Computed values

## ordered Li₄Si₀.₅Ge₀.₅O₄ (space group Amm2), uniaxial strain ε = +1.6% along [010]
GGA-PBE results
directional harmonic mean hole mass ⟨1/mh*⟩⁻¹: 2.588 m_0

## ordered Ga₀.₆Al₀.₄P₀.₂As₀.₈ (space group R3m)
MACE-MPA-0+D3(BJ) (machine-learned potential) results
G_VRH: 37.49 GPa
Young's modulus (Voigt–Reuss–Hill average): 97.68 GPa
elastic modulus C11: 141.2 GPa
elastic modulus C12: 58.34 GPa
elastic modulus C13: 48.62 GPa
elastic modulus C33: 149.3 GPa

## BaZrSb₆ (space group C2/m), (001) biaxial strain, ε = -1.2%
PET-MAD-S 1.6 (machine-learned potential) results
energy difference ΔE with respect to the unstrained lattice: 1.565 meV atom⁻¹
mean in-plane stress σ∥ (positive = tensile): -0.666 GPa

## Ta₃CN₂ (space group C2/m)
r²SCAN results
unit-cell edge length a: 10.08 Å
lattice constant b: 4.374 Å
c-axis length: 6.298 Å
crystal density: 14.81 g cm⁻³
⟨dNN⟩: 2.177 Å
β angle of the conventional unit cell: 109.7 degrees